First-principles data

crystal & space group & case & functional & cell volume per atom [Å^3/atom] \\
\hline
Mo$_{2}$CrNbC$_{2}$N$_{2}$ & P$\bar{3}$m1 & uniaxial [11$\bar{2}$0] strain of +3% & PET-OMat-S (machine-learned potential) & 10.2 \\
Sr2TeSeV4O16 & C2/m & +0.5% uniaxial strain along [100] & r2SCAN & 15.2 \\